- wurtzite GaN, Mn–P complex (Mn_Ga–P_N), charge +1, spin 3/2, about Cs symmetry, nucleus: Ga with 4 N at 1.92 to 1.98 Å, 2.89 Å from the atom with the most spin, mean of 2 alike: r²SCAN on HSE06 geometries (remark: the isotropic part lacks core polarization; in a test radical the isotropic part was over 25% off the all-electron value) isotropic hf interaction constant a of ⁶⁹Ga 16.0 MHz, b(⁶⁹Ga) (axial hf term, A∥ = a + 2b) 1.18 MHz
- β-Ga2O3, Al–Zn complex (Al_Ga–Zn_Ga), charge 0, spin 1/2, on the Ga site with 4 O at a mean 1.84 Å and the Ga site with 6 O at a mean 2.00 Å, about C1 symmetry, nucleus: Ga with 4 O at 1.83 to 1.87 Å, 3.26 Å from the atom with the most spin: DD-PBE0 on HSE06 geometries (remark: the isotropic part lacks core polarization) isotropic hf interaction constant a of ⁶⁹Ga -22.8 MHz, b(⁶⁹Ga) (axial hf term, A∥ = a + 2b) 0.54 MHz